First-principles data

Task: estimate the ωB97M-V//ωB97X-D3(BJ) result for ion-pair production in the gas phase (e + Cu(OAc)$_{2}$ → Cu(OAc)⁺ + OAc⁻ + e) (remark: not checked against measurements).
Answer: thermochemical reaction threshold ΔE(0 K) 8.89 eV

Task: estimate the r2SCAN on PBEsol geometries result for randomly placed Mo vacancies in MoSi$_{2}$ (I4/mmm, #139) (12.2 defects per 100 lattice sites, i.e. 37% of the Mo sublattice) (remark: many defects may have changed form on relaxing).
Answer: estimated relative weight of Mo states in the Fermi-level PDOS 60 % and estimated relative weight of Si states in the Fermi-level PDOS 40 %

Q: What does r2SCAN+rVV10 give for BCl$_{3}$ on the siloxane-terminated α-quartz SiO$_{2}$(0001) surface (adsorbed without dissociation, 0.70/nm²)?
A: The d$_{min}$(B_ads···O_surf), nonbonded is 3.00 Å and the largest B-Cl bond length change, adsorbed minus free molecule is 0.004 Å.

Task: estimate the ωB97X-D3(BJ) result for the transition state for the gas-phase protolysis reaction MoF$_{6}$ + HI → MoF$_{5}$I + HF (along the singlet reaction coordinate).
Answer: modulus of the imaginary frequency ω‡ 857 cm-1 and net charge of the first reactant fragment from Hirshfeld population analysis -0.10 e

Q: What does HSE06 (partly with r2SCAN force constants) + T-matrix and Boltzmann transport give for niobium at the silicon position in zinc-blende GeSi (F$\bar{4}$3m, #216) (ordered structure, charge state -1, 2 unpaired electrons, free-carrier scattering neglected, defect concentration 1 × 10²⁰ cm⁻³) (remark: the same calculation in r2SCAN missed its lab check on dopants that give free carriers; leaves out scattering by the defect's spin or reorientation; from a small supercell, whose images affect the defect strongly; the real, disordered material conducts heat much less well)?
A: The lattice thermal conductivity κ$_{L}$ at 300 K in the mass-only approximation for defect scattering is 75.4 W m⁻¹ K⁻¹ and the lattice thermal conductivity κ$_{L}$ at 300 K including only the force-constant perturbation of the defect is 49.6 W m⁻¹ K⁻¹.

Q: What does rev-vdW-DF2 give for Ni(cyclo[CCHCHCHCH]) adsorbed on Ni/Si-terminated NiSi(111)?
A: The net atoms-in-molecules (AIM) charge of the adsorbate is -0.84 e, the ΔΦ upon adsorption (1 adsorbate per 1.16 nm²) is -0.53 eV and the highest harmonic wavenumber of the adsorbate is 3149 cm-1.

Task: estimate the a collision-limit estimate on CCSD(T)//PBE0-D3(BJ) result for the gas-phase reaction MgMeCl → MgCl + Me (remark: not checked against measurements).
Answer: log10 of an upper bound on the high-pressure rate constant in s⁻¹ at 200 °C -12.1, log10 of an upper bound on the high-pressure rate constant in s⁻¹ at 300 °C -6.9 and log10 of an upper bound on the high-pressure rate constant in s⁻¹ at 400 °C -3.3

Q: What does B2GP-PLYP-D3(BJ)//ωB97X-D3(BJ) give for the gas-phase dissociation Si(SiH3)Cl3 → SiCl3 + SiH3 (remark: not checked against measurements)?
A: The BDE(0 K) is 3.28 eV.